* amorphous SiO2 with 4.1 OH groups/nm², C atom (in a molecule with no bond to the surface; bonded to 3 H and Si; one of 3 alike) of intact adsorbed SiMe3F, surface coverage 0.69 nm⁻²: PBEsol ΔSCF on r²SCAN+rVV10 geometries (remark: its lab check passed, but had no case like this; one small patch, and a learned potential made the glass; the surface is metastable, as it has a lower form) E_B(C 1s) (adsorbate-free surface E_vac = 0, calibrated to one experimental line) 289.32 eV